Calculated properties

- OCH<sub>3</sub>-terminated α-cristobalite SiO<sub>2</sub>(101) (4.9 OCH<sub>3</sub>/nm²), reaction OMe* + SiMe3(NMe2) → NMe2* + SiMe3(OMe) (SiMe3(NMe2) = (dimethylamino)trimethylsilane), 10 Pa gas pressure, 1.63 nm² cell: transition-state theory on r2SCAN+rVV10 (remark: this method missed its lab check on sticking probabilities; a lower, reacted state exists) Arrhenius parameter E<sub>a</sub> for the rate constant from the adsorbed state at 250 °C 1.76 eV, log₁₀ of the Arrhenius prefactor for the surface reaction starting from the adsorbed state, in s⁻¹, at 250 °C 8.8, log10 of the rate constant from the adsorbed state in s⁻¹ at 250 °C -8.2, log10 of the rate constant of the reverse reaction in s⁻¹ at 250 °C -8.1, decadic logarithm of the reaction probability per incident molecule at 250 °C -22.2